Simulation summary

PtTiNb2S8 (space group P3m1), at 4.5 GPa | HSE06+D3(BJ) | density of states within about 0.4 eV of the Fermi level: 0.277 states/eV per atom
MgPb3Se2Te2 (space group R3m), -1% biaxial strain in the (10-10) plane | r2SCAN meta-GGA | hole mass (harmonic mean over directions): 0.172 m_e | energy relative to the unstrained cell: 1.467 meV/atom | mean in-plane stress, positive in tension: -0.769 GPa
Zn4InPbSi2As8 (space group Amm2), -1% strain applied along the [010] axis | r2SCAN meta-GGA | lattice constant a: 8.119 Å | lattice constant b: 8.056 Å | lattice constant c: 11.46 Å | density: 5.489 g/cm³ | mean distance to the nearest neighbour: 2.421 Å | shortest distance from In to its first shell of neighbours: 2.630 Å
ZrMnCoSn intermetallic (space group F-43m) | r2SCAN meta-GGA | bulk modulus: 177 GPa
VReFe4 (space group F-43m), -2% biaxial strain in the (001) plane | DFT (PBEsol) | net moment: 0.56 μB per atom
Hg5Se3Te2 (space group Imm2), at 2 GPa | DFT (PBEsol) | volume: 30.0 Å³ per atom
Mg3CdPbSeTe4 (space group Cm) | GAM | energy of formation: -0.43 eV per atom
PtZr2Se3Te2S (space group Cm) | r2SCAN+D3(BJ) | energy of formation: -1.04 eV per atom